DFT results

O in a subsurface interstitial site below the mixed Si–Ti terminated (131) face of C54-phase TiSi<sub>2</sub>, axes a < b < c, the most weakly bound atom of an adsorbed layer of 5.4 O atoms/nm² (4 per cell), with the others left on the surface, most stable site up to 2.15 Å deep by rev-vdW-DF2 (remark: this method missed its lab check on pure metals; metastable, as a structure with another adatom moved lies lower) -> energy relative to O on the surface 1.64 eV
O at a subsurface interstitial site of Si-terminated MnP-structured RhSi(011), b shortest, c longest (b < a < c), O layer of 5.1 nm⁻², 4 per cell, least tightly bound atom in the most stable site between 2.15 and 4.3 Å below the surface, with the others still on the surface by rev-vdW-DF2 (remark: this method missed its lab check on pure metals; a host atom moved far off its site; reference state: metastable, as a structure with a displaced host atom lies lower) -> energy relative to O on the surface 1.90 eV
subsurface oxygen occupying an interstitial position in Pt(111), weakest-bound O at 4.2 atoms/nm² (2/cell), most stable subsurface site at depth ≤ 2.15 Å, others still adsorbed by RPBE on rescaled rev-vdW-DF2 geometries (remark: the same calculation in rev-vdW-DF2 missed its lab check on pure metals) -> energy relative to O on the surface 1.34 eV
subsurface interstitial O in stepped Ru(10-15), O adlayer at 4.9 at./nm² (5 at./cell), most weakly held atom buried at its energetically preferred site 2.15–4.3 Å down, rest of the layer still on the surface by r2SCAN+rVV10 on rescaled rev-vdW-DF2 geometries (remark: the same calculation in rev-vdW-DF2 missed its lab check on pure metals) -> energy relative to O on the surface 3.89 eV
subsurface oxygen occupying an interstitial position in Pd(111), weakest-bound O at 10.1 atoms/nm² (6/cell), most stable subsurface site at depth ≤ 2.15 Å, others still adsorbed by r2SCAN+rVV10 on rescaled rev-vdW-DF2 geometries (remark: the same calculation in rev-vdW-DF2 missed its lab check on pure metals; a host atom moved far off its site; metastable, as a structure with a displaced host atom lies lower) -> energy relative to O on the surface -0.15 eV
interstitial O in the subsurface of ferromagnetic Ni(111), weakest-bound O at 4.2 atoms/nm² (2/cell), most stable subsurface site at depth ≤ 2.15 Å, others still adsorbed by r2SCAN+rVV10 on rescaled rev-vdW-DF2 geometries (remark: the same calculation in rev-vdW-DF2 missed its lab check on pure metals) -> energy relative to O on the surface 2.63 eV
subsurface interstitial O under the Al-terminated θ-CuAl2(001) surface, the most weakly bound atom of an adsorbed layer of 5.5 O atoms/nm² (4 per cell), with the others left on the surface, most stable site 2.15 to 5 Å deep by BEEF-vdW on rescaled rev-vdW-DF2 geometries (remark: the same calculation in rev-vdW-DF2 missed its lab check on pure metals) -> energy relative to O on the surface 1.15 eV
interstitial O atom beneath the NiAl(100) surface with Al termination, O coverage of 1.5 atoms/nm², most favorable site at most 2.15 Å beneath the surface by r2SCAN+rVV10 on rescaled rev-vdW-DF2 geometries (remark: the same calculation in rev-vdW-DF2 missed its lab check on pure metals) -> energy relative to O on the surface 2.98 eV